DFT results

At the r2SCAN+rVV10 level, hexagonal Sn3Cu4Sb [P-6m2, no. 187] shows a net magnetic moment of 0.00 μB per atom.
At the r2SCAN level, Ta3NbO4(AsO4)4 [P21] shows a volume of 15.0 Å³ per atom.
At the r2SCAN level, orthorhombic BeOsSi [Fdd2, no. 43] shows a density of 11.10 g/cm³, an energy above competing phases of -113 meV/atom and a cohesive energy of 6.04 eV/atom.
According to r2SCAN, InB4O6 [R-3] has a volume of 12.3 Å³ per atom.
At the a fit to the RPA's screening (on r2SCAN's bands) level, trigonal GaAg14Li3Br18 [P31m, no. 157] shows an inverse range of the screening of 1.21 Å⁻¹.
Measurements on HgTe (F-43m) find a formation enthalpy of -33.9 kJ/mol (298 K). At the r2SCAN+rVV10 level, orthorhombic mercury(II) telluride (HgTe) [Pmma, no. 51] shows a formation energy of -0.09 eV per atom.
According to HSEsol, triclinic SnBe8Mg3Te12 [P1, no. 1] has a volume of 25.4 Å³ per atom.
At the r2SCAN level, the (320) surface of Zr5Pt2In4 [Pbam] shows a surface energy of 1.59 J/m².